Simulation summary

[HSE06 hybrid DFT] 4H-SiC, rhodium in an interstitial position, total spin moment of 1 μB in the 0 charge state and 0 μB in the -1 charge state (remark: such values missed their lab check): E_rel (q = 0, from the q = -1 geometry) = 0.73 eV, SHR in charge state 0, from the geometry of charge state -1 = 26, ħΩ (charge 0, 0/-1 configuration coordinate) = 26 meV, E_rel (q = -1, from the q = 0 geometry) = 0.61 eV, SHR in charge state -1, from the geometry of charge state 0 = 18, ħΩ (charge -1, 0/-1 configuration coordinate) = 31 meV
[r2SCAN meta-GGA] zircon-type HfSiO4, silicon-site phosphorus, total spin moment of 0 μB in the -1 charge state and 1 μB in the -2 charge state (remark: it has rearranged away from the named sites; one charge is never the lowest (negative U); one charge would lose its carrier to a band; such values missed their lab check): E_rel (q = -1, from the q = -2 geometry) = 2.28 eV, SHR in charge state -1, from the geometry of charge state -2 = 54, ħΩ (charge -1, -1/-2 configuration coordinate) = 39 meV, ħΩ (charge -2, -1/-2 configuration coordinate) = 37 meV, full width at half maximum of the emission band at 0 K for hole capture at charge -2 = 0.62 eV
[HSE06 hybrid DFT] diamond (C), gallium at a substitutional site, total spin moment of 1 μB in the 0 charge state and 0 μB in the -1 charge state (remark: such values missed their lab check): E_rel (q = 0, from the q = -1 geometry) = 0.21 eV, SHR in charge state 0, from the geometry of charge state -1 = 2.7, ħΩ (charge 0, 0/-1 configuration coordinate) = 80 meV, E_rel (q = -1, from the q = 0 geometry) = 0.25 eV, SHR in charge state -1, from the geometry of charge state 0 = 2.8, ħΩ (charge -1, 0/-1 configuration coordinate) = 90 meV
[DD-r2SCAN] beta-Ga2O3 in C2/m, No. 12, gallium-site platinum, Ga site, CN = 6 (O), d_avg = 2.00 Å, M = 1 μB (q = 0), 0 μB (q = -1) (remark: a lower electronic state was found; such values missed their lab check): E_rel (q = 0, from the q = -1 geometry) = 1.57 eV, SHR in charge state 0, from the geometry of charge state -1 = 35, ħΩ (charge 0, 0/-1 configuration coordinate) = 41 meV, E_rel (q = -1, from the q = 0 geometry) = 1.57 eV, SHR in charge state -1, from the geometry of charge state 0 = 42, ħΩ (charge -1, 0/-1 configuration coordinate) = 33 meV
[HISS] baddeleyite-type HfO2, hafnium-site strontium adjacent to hydrogen in an interstitial position, total spin moment of 1 μB in the -2 charge state and 0 μB in the -3 charge state (remark: one charge is never the lowest (negative U); the pair isn't bound at some charges; such values missed their lab check): E_rel (q = -2, from the q = -3 geometry) = 1.87 eV, E_rel (q = -3, from the q = -2 geometry) = 2.33 eV
[HISS] InGaZnO4 (indium gallium zinc oxide) in P2/m, No. 10, gallium-site gold, ordered-cation model, N↑ − N↓ equivalent to 1 μB at q = +1 and 0 μB at q = 0 (remark: such values missed their lab check): E_rel (q = +1, from the q = 0 geometry) = 0.96 eV, SHR in charge state +1, from the geometry of charge state 0 = 30, ħΩ (charge +1, +1/0 configuration coordinate) = 26 meV, E_rel (q = 0, from the q = +1 geometry) = 1.03 eV, SHR in charge state 0, from the geometry of charge state +1 = 28, ħΩ (charge 0, +1/0 configuration coordinate) = 32 meV
[HSE06 hybrid DFT] HfZrO4 (hafnium zirconium oxide) in Pc, No. 7, hafnium-site platinum, total magnetic moment 0 μB for q = -2 and 1 μB for q = -3, metastable configuration at q = -2 (remark: it has rearranged away from the named sites; one charge is never the lowest (negative U); such values missed their lab check): E_rel (q = -2, from the q = -3 geometry) = 1.78 eV, SHR in charge state -2, from the geometry of charge state -3 = 41, ħΩ (charge -2, -2/-3 configuration coordinate) = 39 meV, E_rel (q = -3, from the q = -2 geometry) = 1.69 eV, SHR in charge state -3, from the geometry of charge state -2 = 56, ħΩ (charge -3, -2/-3 configuration coordinate) = 27 meV
[DD-r2SCAN] β-Si3N4, silicon-site iridium, total spin moment of 0 μB in the -3 charge state and 1 μB in the -4 charge state (remark: a lower electronic state was found; an unsure charge correction; such values missed their lab check): E_rel (q = -3, from the q = -4 geometry) = 1.28 eV, SHR in charge state -3, from the geometry of charge state -4 = 43, ħΩ (charge -3, -3/-4 configuration coordinate) = 26 meV, E_rel (q = -4, from the q = -3 geometry) = 1.18 eV, SHR in charge state -4, from the geometry of charge state -3 = 39, ħΩ (charge -4, -3/-4 configuration coordinate) = 26 meV